Simulation summary

- GdGe39AsSe32S7 [P1]: HSE06 calculated E_gap 1.50 eV
- Pt5Cu [Cmmm], (131) surface: RPBE DFT-RPBE adsorption energy E_ads of H -0.40 eV, ΔE_ads(CH3) at the RPBE level 0.56 eV, ΔE(*H) − ΔE(*CH3) (GGA-RPBE) -0.96 eV